Simulation summary

Cu4SeO in P-43m | PBEsol (remark: doubtful: the cell and its end members may not have kept one structure) | E_mix (ref. Cu2O and Cu2Se, both Pn-3m): -7.214 meV atom⁻¹
BaZn2Si in R-3m | r²SCAN+rVV10 | V/N: 23.1 Å3/atom
CN in Pnnm, -3% biaxial strain in the (010) plane | HSE06 | V/N: 5.8 Å3/atom
rock-salt PbTe, +0.75% uniaxial strain along [110] | DSH | calculated min. direct gap: 0.990 eV; vs measured: unstrained PbTe (rocksalt, Fm-3m): smallest direct gap 0.32 eV (300 K, direct)
AuAsO2 in P21/m, -0.8% biaxial strain in the (001) plane | DD-RSH-CAM | calculated band gap E_g: 2.81 eV
PbGe5Si2 in P3m1 | r2SCAN | volumetric mass density: 5.411 g/cm^3 | average nearest-neighbour interatomic distance: 2.455 angstrom | lattice parameter a: 4.050 angstrom | c-axis length: 13.54 angstrom | average distance from the Pb site to its 4 nearest neighbors: 2.652 angstrom
SnVTe4 in P-6m2 | HSE06 | DOS within ~0.2 eV of E_F: 0.396 states/eV per atom | spin polarization near E_F: 13.41 % | largest local spin magnetic moment μ_spin: 1.555 μ_B
SnGe3S8 in P-4 | PBEsol | elastic Debye temperature θ_D: 214.8 K
Al2TeSe4 in I4/m, -3% uniaxial strain along [110] | SOGGA | low-frequency dielectric constant: 17.7
TiSnS2Se2 in Pm, at 4 GPa | HSE06+D3(BJ) | calculated band gap E_g: 0.00 eV
MoWO5 in Amm2 | HSE06 | V/N: 12.9 Å3/atom
CaBi2O6 in P-31m, +0.5% biaxial strain in the (0001) plane | r2SCAN (remark: without LO-TO splitting) | highest optical phonon frequency at Γ: 575 cm-1